Calculated properties

Compound  Space group  Case  Theory  Remark  Substitutional energy [eV]
Y4Sb3Bi  No. 221  point defect As_Bi, 1 out of 4  LDA  doubtful: it includes the strain energy of another functional's geometry  -1.09
Cu2CdGeS3Te  No. 8  point defect P_S (site 1 of 2), 1 out of 12  r2SCAN+D3(BJ)+SOC  doubtful: it includes the strain energy of another functional's geometry  1.29
AlB2-type NbB2  P6/mmm  Au substituting for Nb, 1 in 8  SevenNet-l3i5 (machine-learned potential)  -  5.93
rhombohedral LaAlO3  R-3c  Zn substituting for Al, 1 in 14  r2SCAN+D4  -  6.74
Ti4AuZnC2  No. 187  point defect N_C, 1 out of 8  MACE-MPA-0 (machine-learned potential)  -  -1.78
Sr2Pt3AuSi4  P-4m2  Ga substituting for Au, 1 in 4  PET-OMAD-S (machine-learned potential)  -  0.14
Sr2IrAuC  No. 123  point defect Ca_Sr, 1 out of 12  HSE06  -  -0.07
SrHf3As4  No. 194  point defect Sc_Hf (site 2 of 2), 1 out of 18  MACE-MPA-0 (machine-learned potential)  -  -0.74